Simulation summary

* amorphous In-Ga oxide (In:Ga = 1:1), Ga atom (with a share of the trapped electrons; neighbours O at 1.89, 1.92 and 1.94 Å; nearest metal In at 2.60 Å; 1.66 Å from the defect) at an O vacancy with one H 2.1 Å away (charge -1; as H on metal; the missing O was bonded to 3 Ga; the metals nearest to the vacant site are Ga at 1.7 Å, In at 1.7 Å, Ga at 2.7 Å, Ga at 3.3 Å and Ga at 3.4 Å): DFT (r2SCAN) (remark: a learned potential made the glass; metals trap two of the electrons, and in HSE06 such forms are almost never as stable as charge +1; includes a lasting rearrangement of the glass) s-electron gain inside the atomic sphere vs. the same atom with no defect 0.11
* amorphous Ga-Zn oxide (Ga:Zn = 1:1), Ga atom (with a share of the trapped electrons; neighbours O at 1.87, 1.92 and 1.94 Å; nearest metal Ga at 2.46 Å; 4.96 Å from the defect) at interstitial H (charge -1; as a hydroxyl; nearest metals Zn at 2.4 Å, Zn at 2.5 Å, Ga at 2.6 Å, Ga at 2.8 Å and Zn at 3.0 Å): DFT (r2SCAN) (remark: a learned potential made the glass; metals trap two of the electrons; includes a lasting rearrangement of the glass) s-electron gain inside the atomic sphere vs. the same atom with no defect 0.09